Simulation summary

Calculations on Mn substituting for Ni at the coincidence interface of Si-terminated NiSi2(111) with O-terminated α-quartz SiO2(0001) (1 solute per 0.88 nm², 7:4 surface unit cell match, twist angle 19.1°, SiO₂ strain 2.4% and 2.4%) with r²SCAN (remark: not checked against measurements; an idealized interface, with no sites tried inside the SiO2; the partner has distorted; the conductor would break within itself first; the bare oxygen-rich face may have a lower form) yield a fracture-surface segregation energy of a substitutional solute relative to bulk NiSi₂, solute on the NiSi₂ side (negative if bound) of -0.07 eV.